Within TASK on r2SCAN geometries, Ge (Fd-3m) with Se on 3.12% of the Ge sites (1.4×10²¹ cm⁻³) (periodic array of neutral dopants, at the undoped r2SCAN lattice, no spin-orbit coupling, conduction band edge taken at L) (remark: not checked against measurements; its carriers are neither clearly free nor bound) is found to have a position of the Γ conduction-band minimum relative to E_c before doping of -0.077 eV and a conduction valley offset ΔE_Δ from the band edge at k/k_X = 0.81 in the undoped crystal of 0.439 eV.
Within HSE06 on r2SCAN geometries, 1.56 at.% Mg-substituted Ge (Fd-3m, impurity density 6.8×10²⁰ cm⁻³) (periodic array of neutral dopants, at the undoped r2SCAN lattice, no spin-orbit coupling, conduction band edge taken at L) (remark: not checked against measurements) is found to have a position of the Γ conduction-band minimum relative to E_c before doping of -0.042 eV, a doping-induced shift of the Γ valley relative to the conduction band edge of 0.008 eV, a conduction valley offset ΔE_Δ from the band edge at k/k_X = 0.81 in the undoped crystal of 0.322 eV and a (E_Δ − E_c)_doped − (E_Δ − E_c)_undoped for the conduction valley at k = 0.81 ΓX of -0.010 eV.
Within r²SCAN, O-doped GaAlAs₂ (P-4m2, 1.4×10²¹ cm⁻³, 6.25% of As sites substituted) (ordered alloy, periodic array of neutral dopants, at the undoped r2SCAN lattice, site symmetry mm2, no spin-orbit coupling) (remark: not checked against measurements; another form is close in energy, and other methods may prefer it) is found to have a position of the Γ conduction-band minimum relative to E_c before doping of 0.074 eV and a conduction valley energy at k = 0.94·M (from Γ) relative to the CBM in the undoped host of 0.303 eV.
Within r²SCAN, GaAlAs2 (P-4m2) with Cd on 12.5% of the Al sites (1.4×10²¹ cm⁻³) (ordered alloy, periodic array of neutral dopants, at the undoped r2SCAN lattice, no spin-orbit coupling) (remark: not checked against measurements) is found to have a position of the Γ conduction-band minimum relative to E_c before doping of 0.074 eV, a doping-induced shift of the Γ valley relative to the conduction band edge of -0.030 eV, a conduction valley energy at k = 0.94·M (from Γ) relative to the CBM in the undoped host of 0.303 eV and a doping-induced change in the energy of the conduction valley at 0.94 of the way along Γ→M relative to the CBM of 0.054 eV.